We ran HSE06 on a N vacancy defect adjacent to substitutional Si on the Al site in wurtzite AlN (charge -3, spin 1/2, about Cs symmetry, nucleus: N with 4 Al at 1.88 to 1.93 Å, 3.8 Å from the atom with the most spin, mean of 2 alike) and found that its smallest-magnitude principal value of the ¹⁴N hyperfine tensor is 9.51 MHz, its nitrogen-14 hyperfine interaction tensor eigenvalue with the middle absolute value is 9.58 MHz, its ¹⁴N HFC tensor principal value of greatest magnitude is 14.2 MHz and its core spin-polarisation contribution to the ¹⁴N Fermi contact term is -1.33 MHz.
When a B-on-N antisite adjacent to substitutional Al on the B site in h-BN [P6$_3$/mmc] (at the measured lattice, charge +1, spin 1/2, about Cs symmetry, nucleus: N with 3 B at 1.51 Å and 1 Al at 1.99 Å, 3.87 Å from the atom with the most spin) is calculated with HSE06, the smallest-magnitude principal value of the ¹⁴N hyperfine tensor is 2.31 MHz, the nitrogen-14 hyperfine interaction tensor eigenvalue with the middle absolute value is 2.34 MHz, the ¹⁴N HFC tensor principal value of greatest magnitude is 4.38 MHz and the core spin-polarisation contribution to the ¹⁴N Fermi contact term is -0.54 MHz.
We ran HSE06 on Mo in an interstitial position in wurtzite GaN (charge +1, spin 1/2, about C3v symmetry, nucleus: N with 4 Ga at 1.92 to 2.20 Å and 1 Mo at 2.25 Å, 2.25 Å from the atom with the most spin, mean of 3 alike) and found that its smallest-magnitude principal value of the ¹⁴N hyperfine tensor is -0.88 MHz, its nitrogen-14 hyperfine interaction tensor eigenvalue with the middle absolute value is -0.91 MHz, its ¹⁴N HFC tensor principal value of greatest magnitude is 5.69 MHz and its core spin-polarisation contribution to the ¹⁴N Fermi contact term is -1.97 MHz.